At the rev-vdW-DF2 level, CH3/CoSi2(111) (Si-terminated) (remark: this method missed its lab check) shows an adsorption energy (negative values indicate binding) of -2.35 eV and an E_form using CH4 gas and H2 gas as references of 0.11 eV. According to r²SCAN, Cl substituting for Si at the (113) twin boundary in C54 TiSi2 (substituting for Si 2.1 Å from the boundary plane, one solute atom per 0.72 nm², with a the shortest axis and c the longest) (remark: not checked against measurements) has a segregation energy relative to a substitutional site in bulk TiSi2 (negative = favorable segregation) of -0.48 eV. At the PBEsol on HSE06 geometries level, Ga on N's site in wurtzite GaN (space group P63mc) (charge 0, spin 1, about C3v symmetry, nucleus: Ga with 4 N at 1.95 to 1.96 Å, 3.73 Å from the atom with the most spin, mean of 3 alike) shows a ⁶⁹Ga quadrupole coupling constant of 3.51 MHz and a net unpaired spin inside the atomic Voronoi polyhedron of 0.001 electrons. According to r²SCAN, silica (SiO2) (space group No. 152) (α-quartz phase, sheared on the (01-11) plane in the [2-1-10] direction, remaining stresses relaxed to zero) (remark: the indices depend on the axes' setting, which may be turned 180° about c from the usual one) has a strain perpendicular to the slip plane at a shear strain of 1.4% of 0.0 %, a strain perpendicular to the slip plane at a shear strain of 3.5% of -0.1 %, a strain perpendicular to the slip plane at a shear strain of 7% of -0.3 %, a strain perpendicular to the slip plane at a shear strain of 10.5% of -0.6 %, a strain perpendicular to the slip plane at a shear strain of 14% of -1.0 % and a strain perpendicular to the slip plane at a shear strain of 17.5% of -1.3 %. According to harmonic transition-state theory on optB88-vdW//rev-vdW-DF2, the reaction CHCHC(CC)CHCHCC* → CCHC(CC)CHCHCC* + H* on Ru(0001) (remark: the same calculation in rev-vdW-DF2 missed its lab check on barriers) has a base-10 logarithm of the forward reaction rate constant in s⁻¹ at 200 °C of 9.6, a base-10 logarithm of the forward reaction rate constant in s⁻¹ at 300 °C of 10.3, a base-10 logarithm of the forward reaction rate constant in s⁻¹ at 400 °C of 10.8 and a log10(k_rev/s⁻¹) at 300 °C, per site at unit coverages of 7.2. At the rev-vdW-DF2 level, the decomposition of adsorbed Mo(HCl)(NH2)Cl2 to adsorbed Mo(NH2)Cl2 and HCl over the Mo/N-terminated (001) surface of β-Mo2N (remark: this method missed its lab check; the barrier may be far too high, as the path may not begin at the reactant's lowest pose; further bonds break past the saddle) shows a transition-state energy relative to the adsorbed reactant of 0.59 eV. At the CCSD(T)//PBE0-D3(BJ) level, the gas-phase reaction Nb((CH3)3CN)(N(CH3)2)3 → Nb((CH3)3CN)(N(CH3)2)2 + N(CH3)2 (remark: not checked against measurements) shows a ΔrH(298 K) of 351.1 kJ mol⁻¹. At the r²SCAN level, an O atom (bonded to 3 In and 1 Zn; to 2 In and 1 Zn without the defect; 3.56 Å from the defect) at interstitial H (charge -1; as a hydroxyl; nearest metals Zn at 2.3 Å, In at 2.4 Å, In at 2.7 Å, In at 2.8 Å and In at 3.0 Å) in amorphous In-Ga-Zn-O (In:Ga:Zn = 3:1:2) (remark: not checked against measurements; a learned potential made the glass; metals trap two of the electrons, and in HSE06 such forms are almost never as stable as charge +1; includes a lasting rearrangement of the glass; without the cell's charged background, about 0.2 eV higher per unit of positive charge; with the core hole its sign may differ) shows an initial-state contribution to the O 1s binding energy shift from the average over O atoms in the defect-free film of -0.07 eV and a ΔEB(O 1s, initial state) with respect to the same site in the defect-free cell of 0.20 eV. According to HSE06 on r²SCAN geometries, an In atom (with a share of the trapped electrons; neighbours O at 2.16, 2.23, 2.28 and 2.42 Å; nearest metal In at 2.86 Å; 3.99 Å from the defect) at interstitial H (charge -1; as a hydroxyl; nearest metals Zn at 2.5 Å, Zn at 2.5 Å, In at 2.6 Å, Ga at 2.7 Å and Ga at 2.9 Å) in amorphous InGaZnO4 of low density (5.53 g/cm³) (remark: such values missed their lab check, which had only other elements; a learned potential made the glass; metals trap two of the electrons, and in HSE06 such forms are almost never as stable as charge +1; the sign means little, as η is near 1) has a ¹¹⁵In NQCC (C_Q) of 243 MHz and a quadrupolar asymmetry parameter ηQ of 0.94. According to r²SCAN, a Zn atom (bonded to 4 O; to 5 O without the defect; 2.67 Å from the defect) at an O vacancy (charge +2; the missing O was bonded to 2 In and 1 Zn; nearest metals In at 2.1 Å, In at 2.4 Å, Zn at 2.7 Å, Ga at 3.1 Å and Zn at 3.4 Å) in amorphous In-Ga-Zn-O (In:Ga:Zn = 2:1:2) (remark: such values missed their lab check; a learned potential made the glass) has a ⁶⁷Zn NQCC (C_Q) of 12.8 MHz and a quadrupolar asymmetry parameter ηQ of 0.62. At the r²SCAN + SOC + a Boltzmann size-effect model level, cubic Laves phase Al2La (space group Fd-3m) (averaged over orientations, single crystal with fully diffuse surfaces) (remark: not checked against measurements; its bulk resistivity comes from a calculation that missed its lab check) shows a 295 K resistivity of a square nanowire, 5 nm × 5 nm cross-section of 85.5 μΩ cm, a 295 K resistivity of a square nanowire, 10 nm × 10 nm cross-section of 68.4 μΩ cm, a 295 K resistivity of a square nanowire, 20 nm × 20 nm cross-section of 60.0 μΩ cm and a 295 K resistivity of a square nanowire, 50 nm × 50 nm cross-section of 55.2 μΩ cm. According to rev-vdW-DF2, the reaction SiCl2OCH(CH2N(CH3)2)(CH3)* → dmap* + SiCl2* on Ni-terminated δ-Ni2Si(100) (axes b < a < c) (dmap: 1-dimethylamino-2-propoxide) (remark: the barrier may be too low, as DFT didn't follow the whole path) has a d(O–Si) at the transition state for the bond being cleaved of 2.37 Å, a magnitude of the imaginary frequency at the transition state in the rigid-slab approximation of 139 1/cm, a q_Bader(ads) at the TS of -0.43 e and a zero-point energy correction to the forward activation energy of -0.02 eV. According to a mean-field microkinetic model on RPBE//rev-vdW-DF2 (worse than guessing on published processes), thermal ALD of RuAl on Al-terminated RuAl(100) from [RuCl2(CO)3]2, then AlH3(N(CH3)3) (doses: 10 Pa for 2 s then 100 Pa for 10 s, with 5 s purges) (remark: this model missed its lab check; growth from the precursor alone may be false; the model has no sink for the precursor's carbon, so any that stays limits growth; some by-products' volatility is assumed; the cycles deposit an excess of the co-reactant's metal, with solid C favoured; the co-reactant alone keeps depositing its own metal) has a net Al growth per cycle at 200 °C of 5.8 atoms/nm² and a net Ru growth per cycle at 200 °C of 0.00 atoms/nm². At the PBEsol + Boltzmann transport with a constant mean free path level, body-centered cubic niobium (at the r2SCAN equilibrium geometry) (remark: the same calculation in r2SCAN missed its lab check) shows an apparent carrier concentration from the magnitude of the mean Hall coefficient at 295 K of 6.54 ×10²² cm⁻³ and a carrier Hall mobility normalised to a mean free path of 1 nm at 295 K of 2.43 cm² V⁻¹ s⁻¹. At the r²SCAN level, an In atom (neighbours O at 2.00, 2.15, 2.19, 2.20 and 2.26 Å; nearest metal Zn at 2.92 Å; 2.2 Å from the defect) at an O vacancy (charge +1; the missing O was bonded to 3 In and 1 Zn; nearest metals Zn at 1.8 Å, In at 2.2 Å, In at 2.3 Å, In at 2.5 Å and In at 3.6 Å) in amorphous In-Ga-Zn-O (In:Ga:Zn = 5:1:3) (remark: not checked against measurements; a learned potential made the glass; it may ionize in a larger cell; this method's Ga and In couplings were 30 to 70% too small in two measured radicals; the isotropic part lacks core polarization; this form is never the stable one in HSE06) shows an isotropic ¹¹⁵In HFCC of 572 MHz, a smallest-magnitude eigenvalue of the In-115 hyperfine matrix of 537 MHz, a second-strongest principal hyperfine coupling to the indium-115 nucleus of 542 MHz and a ¹¹⁵In A-tensor principal value (largest by absolute value) of 638 MHz. According to PBE0-D3(BJ)//ωB97X-D3(BJ), the prereaction complex for the ligand exchange MoCl5(g) + Zn(C2H5)2(g) → Mo(C2H5)Cl4(g) + Zn(C2H5)Cl(g) (in the doublet electronic state) (remark: not checked against measurements) has an enthalpy at 298 K with respect to the infinitely separated reactants of -23.1 kJ mol⁻¹.